* NiCu$_{2}$Pt (P4/mmm), in the NiCu$_{2}$In lattice: DFT (LDA) net spin moment 0.00 Bohr magnetons per atom